When ordered InP₀.₅As₀.₅ (I4̄2d) is calculated with DFT-LDA (remark: doubtful: the gap is so narrow that the bands may be crossed or inverted), the computed band gap is 0.11 eV.
When an ultrathin sheet of ordered W₀.₅Mo₀.₅S₂ (Cm) (2-layer slab) is calculated with HSE06@PBE (remark: doubtful), the electron affinity is 3.72 eV.
We ran vdW-DF-cx on a (110)-oriented BPC₂ surface (P222₁) (14.3 Å thick) (remark: doubtful: it includes the strain energy of another functional's geometry) and found that its surface energy is 2.50 J/m2.
We ran LAK on Ga₃In₂AlN₆ (Cm) (remark: doubtful: it includes the strain energy of another functional's geometry) and found that its energy of mixing from AlIn5N6 and AlGa5N6 in the P31m structure is 53.48 meV/atom.
We ran DFT (PBE) on the (010) surface of MgCd3S2Se2 (Cm) (4.2 Å film) and found that its computed band gap is 2.52 eV.
When a neutral v_C center (next to 4 V and 2 Zr) in VZrC₂ (P4/mmm) ((001) biaxial strain ε = +1.5%, 32-atom cell, relative to the pure elements) is calculated with DFT (PBEsol), the formation energy is -1.50 eV.
When Bi₄S₄Br₃Cl (Pm) is calculated with PBE+D3 (remark: doubtful: it includes the strain energy of another functional's geometry), the energy of mixing from BiSBr and BiSCl in the Pnma structure is 1.500 meV/atom.
When a (100)-oriented Al₃Cu₄ surface (C2/m) (12.7 Å thick) is calculated with DFT (PBEsol), the work function is 4.50 eV.
We ran DFT (PBEsol) on Sn₃TiS₄Te₄ (R3m) (remark: doubtful) and found that its lattice constant c is 18.59 Å.
We ran DFT (PBE) on SnMg₂SiN₄ (I4̄) and found that its mean electron effective mass is 0.25 m_e.
We ran DFT (PBEsol) on NbAg₃O₄ (C2/c) and found that its mean distance from Nb to its 4 nearest neighbours is 1.864 Å.
When a Sb_Mo center in ordered W₀.₅Mo₀.₅N (Pmc2₁) (site fraction 1/8) is calculated with DFT (r2SCAN), the lattice constant a is 2.865 Å, the lattice constant b is 5.056 Å, the lattice constant c is 5.735 Å, the mean distance from the doped site to its 6 nearest neighbours is 2.370 Å and the change in volume per atom is 2.664 %.
We ran revPBE on a Nb_W center in Cu₅W (P6₃22) (x_Nb = 16.7%) and found that its density of states within about 0.4 eV of the Fermi level is 0.629 states/eV per atom.
When a (110)-oriented CsCl-type AgLi surface (13.4 Å thick) is calculated with DFT (PBE), the work function is 3.47 eV.
We ran AM05 on a neutral Liᵢ center in perovskite MgKF₃ (Pm3̄m) (40-atom cell, chemical potentials of the pure elements) (remark: doubtful: it includes the strain energy of another functional's geometry) and found that its formation energy is 3.45 eV.
When a (10-10) film of GaAl5N6 (about 9 Å thick ({11-20} on the underlying hexagonal axes), with In for the outermost Al) is calculated with DFT (PBEsol), the ionization energy is 5.20 eV.
When a neutral N vacancy (next to 1 Nb, 3 Ta and 1 V) in Ta3Nb2VN6 (P3) (36-atom cell) is calculated with hybrid DFT (HSE06), the net spin moment of the cell is 1.818 μB and the largest spin moment on one atom is 1.139 μB.
When an ultrathin sheet of Pt₃Se₄Te₂ (P3m1) (1 ML) is calculated with vdW-DF-cx, the density of states within about 0.2 eV of the Fermi level is 0.266 states/eV per atom.
We ran DFT (PBEsol) on Mn2NiSi (I-4m2) (remark: doubtful) and found that its volume is 10.8 Å³/atom.
We ran PET-MAD-S 1.6 (machine-learned potential) on a Br_Se center in a sheet of GeSb₂SeTe₃ (site fraction 1/4) and found that its substitution energy is -0.68 eV.
When the (11-20) surface of BeZn2S3 (P3m1) (7.3 Å film) is calculated with DFT (r2SCAN), the mean distance to the nearest neighbour is 2.166 Å, the distance between the film's outermost nuclei is 6.074 Å and the shortest distance between two atoms is 2.023 Å.
We ran DFT (PBEsol) on a neutral Sb-on-Mg antisite (10-fold site) in Mg4AlSb (R-3m) (24-atom cell) (remark: doubtful) and found that its density of states within about 0.4 eV of the Fermi level is 0.267 states/eV per atom.
When a Sb_Ge center (site 2 of 4) in Ge₄Si₃C (Pm) (x_Sb = 12.5%) is calculated with DFT (PBE), the lattice constant a is 6.664 Å, the lattice constant b is 3.854 Å, the lattice constant c is 6.593 Å, the mean distance from the doped site to its 4 nearest neighbours is 2.610 Å and the change in volume per atom is 3.487 %.
We ran DFT (r2SCAN) on Se substituting for I in a sheet of In2SbI (11.1% Se) (remark: doubtful) and found that its work function is 4.85 eV.